DFT results

In4NPAs2 (P3m1), at 2 GPa / r2SCAN meta-GGA / mean atomic volume: 23.7 Å3/atom
As2SO2 (P1), P1 order with 56% unlike pairs / SevenNet-l3i5+D3(BJ) (machine-learned potential) / mean atomic volume: 19.9 Å3/atom
Ba2CoNiN2 (#47) / GGA-PBEsol / mean atomic volume: 17.9 Å3/atom
Pt2HfGe2 (#139) / MS0 / mean atomic volume: 16.9 Å3/atom